Simulation summary

According to HLE17, NbSi₅C₆ in P4̄m2 has a mean density of states in a window of roughly ±0.4 eV centred on E_F of 0.261 states/eV per atom.

According to PBEsol, Mg2Si in Pnma (+1.6% uniaxial strain along [001]) has a mean density of states in a window of roughly ±0.4 eV centred on E_F of 0.244 states/eV per atom, a strain energy per atom of 1.647 meV/atom and a tension-positive uniaxial stress of 1.551 GPa.

According to r2SCAN+rVV10, Ba₂SrY₃Ag₃Sn₃ in Imm2 has a mean density of states in a window of roughly ±0.4 eV centred on E_F of 0.527 states/eV per atom.

At the BEEF-vdW level, SrCaNb2O6 in Pmn21 shows a mean density of states in a window of roughly ±0.4 eV centred on E_F of 0.313 states/eV per atom.